* amorphous indium gallium zinc oxide with an atomic ratio of In:Ga:Zn = 2:3:1, O atom (neighbours Ga at 1.87 Å (which has 4 O), Zn at 2.03 Å (4 O), In at 2.19 Å (4 O); 2.61 Å from the defect) at interstitial H (charge -1; as H on metal; nearest metals Ga at 1.6 Å, In at 1.9 Å, Ga at 2.9 Å, In at 3.3 Å and Ga at 3.4 Å): LAK on r2SCAN geometries (remark: such values missed their lab check; a learned potential made the glass; usually not the lowest form at this charge; includes a lasting rearrangement of the glass) quadrupole coupling C_Q of ¹⁷O 5.63 MHz, field-gradient asymmetry η 0.21